According to LDA, orthorhombic OsSbP (Pmn2₁, No. 31) (remark: doubtful: it includes the strain energy of another functional's geometry) has a formation energy of -0.26 eV per atom. At the PET-OMat-S (machine-learned potential) level, rhombohedral BaSrRhSi (R3m, No. 160) shows a formation energy of -0.51 eV per atom. According to HSE06, trigonal ZrMoSi₂C₄ (P3m1, No. 156) has a formation energy of 0.21 eV per atom. According to PET-OMat-S (machine-learned potential), orthorhombic ScGaGe (Cmcm, No. 63) has a formation energy of -0.52 eV per atom. At the MACE-MPA-0 (machine-learned potential) level, Na3AuS2 (R32) shows a formation energy of -0.74 eV per atom. According to HSE06, trigonal Mg₃Be₃Se₅Te (P3m1, No. 156) has a formation energy of -1.03 eV per atom. At the rev-vdW-DF2 level, trigonal Li₂TiBr₆ (P3̄1m, No. 162) shows a formation energy of -1.60 eV per atom. At the MACE-MPA-0 (machine-learned potential) level, Ni5CoCu4Bi2 (Cm) shows a formation energy of 0.15 eV per atom. At the optPBE-vdW level, UCo2 (Fd-3m) (remark: doubtful: it includes the strain energy of another functional's geometry) shows a formation energy of -0.25 eV per atom. At the PBEsol level, orthorhombic Sn₂GePb₅ (Amm2, No. 38) shows a formation energy of 0.26 eV per atom. At the HSE06 level, cubic Sr₃PbO₄ (Pm3̄m, No. 221) shows a formation energy of -2.30 eV per atom. According to PBEsol, Hg8SSe7 (P3m1) has a formation energy of -0.19 eV per atom.